DFT results

formula  space group  functional  result
trigonal H2Hg2O3  #164  vdW-DF-cx  elastic stiffness c33 84.54 GPa; elastic stiffness c44 1.71 GPa; VRH Poisson's ratio 0.443
orthorhombic ZrAgInSn  #47  DFT-PBEsol  V/N 20.4 Å^3/atom